formula & space group & case & theory & remark & result \\
\hline
O8Si3Ti & P3 & neutral oxygen vacancy (site 1 of 4), 36-atom cell, chemical potentials of the pure elements & SOGGA & doubtful: it includes the strain energy of another functional's geometry & energy of formation 5.42 eV \\
Mo3V2 & R-3m & - & OFR2 & doubtful: it includes the strain energy of another functional's geometry & ΔEf -0.13 eV/atom \\
Co4Ni3Ru & Pmmm & neutral cobalt vacancy (next to 4 Co, 6 Ni and 2 Ru), 32-atom host supercell & r²SCAN & - & N(E) within ~0.4 eV of EF 0.902 states/eV per atom; degree of spin polarisation around EF -54.29 %; total spin moment ms of the cell 43.7 Bohr magnetons; largest single-site spin moment (m_max) 2.104 Bohr magnetons \\
Ag3AuC8K4 & Fmmm & - & rMS-RPBEl & doubtful: it includes the strain energy of another functional's geometry & ΔEf 0.27 eV/atom \\
N5NbV3 & Cm & - & r²SCAN & - & mass density 5.910 g/cm³; average nearest-neighbor distance ⟨dNN⟩ 1.929 angstrom; lattice parameter a 9.266 angstrom; unit-cell parameter b 4.047 angstrom; c 6.598 angstrom; conventional-cell β 134.2 degrees \\
La2O6VZn(11-20) slab & R-3 & film thickness 5.6 Å & PET-OMat-S (machine-learned potential) & - & surface formation energy 0.66 J/m^2 \\
AsGa4InSb4 & R3m & - & PET-OMat-S (machine-learned potential) & without LO-TO splitting & highest Γ-point phonon frequency 232 cm-1 \\
beta-B2Mo & R-3m & sulfur-for-boron substitution (site 2 of 2), substituted fraction x = 1/16 & r2SCAN+SOC & - & N(E) within ~0.4 eV of EF 0.276 states/eV per atom \\